Simulation summary

DFT (r2SCAN) gives FeIr4In3 (P4/mmm) (-1.2% biaxial strain in the (001) plane) a DOS within ~0.2 eV of EF of 0.353 states/eV per atom, a spin polarization near the Fermi level of -23.92 %, a largest atomic spin magnetic moment of 3.489 μ_B, an orbital moment of the most magnetic element of 0.109 μ_B, a strain-induced change in total energy of 2.534 meV atom⁻¹ and a direction-averaged in-plane stress σip (positive for tension) of -2.154 GPa.

BLYP predicts that Cu2 Ir3 (#166) has a DOS within ~0.2 eV of EF of 0.930 states/eV per atom.

r2SCAN+D3(BJ) predicts that As2 Mg1 Sn2 (#166) has a calculated electronic band gap of 0.0 eV.

DFT (PBEsol) predicts that Bi1 Sb1 U1 (#129) (+1.2% (001) biaxial strain) has a net magnetization of 0.0 Bohr magnetons per atom.

hybrid DFT (HSE06) predicts that Co2 Ge1 Ir1 Si2 (#38) (remark: doubtful: it relaxed to a cell whose proportions differ from the given one's by over 8%) has an average volume per atom of 12 Å³ per atom.

DFT (r2SCAN) gives Ga4NPAs2 (P-4m2) an average volume per atom of 19 Å³ per atom.

DFT (r2SCAN) predicts that CoAg2CuIn2 (P3m1) has a formation enthalpy of 0.1 eV/atom.

HSE06+D3 predicts that C₁₂H₆N₂O₂S (#14) (at a pressure of 6 GPa) has a calculated Eg (direct) of 2.922 eV and a hole effective mass (harmonic mean over directions) of 1.742 m_e.

DFT (r2SCAN) predicts that VCuTe2 (P21/m) (spins up-down-up-down) has a net magnetization of 0.0 Bohr magnetons per atom.

DFT (r2SCAN) gives Co1 Mn1 V6 (#65) (at a pressure of 7.5 GPa) a DOS within ~0.4 eV of EF of 0.800 states/eV per atom.

DFT (r2SCAN) predicts that H4 Sr1 Ti1 (#166) (at a pressure of 4 GPa) has an a-axis lattice constant of 3.446 angstrom, a unit-cell edge length c of 17.77 angstrom, a density of 3.803 g/cm^3, a mean nearest-neighbour distance of 1.980 angstrom, a d_min(H–first shell) of 1.839 angstrom and a maximum first-shell H–neighbour separation r_max of 2.517 angstrom.

PET-OMat-S (machine-learned potential) gives Co1 In8 Zr2 (#123) an elastic modulus C44 of 31.00 GPa, a Poisson's ratio νH in the Hill approximation of 0.324, a longitudinal sound speed in the polycrystalline material of 3.835 km/s, a transverse sound velocity vt of the polycrystalline aggregate of 1.958 km/s and a Debye temperature from elastic constants of 233.2 K.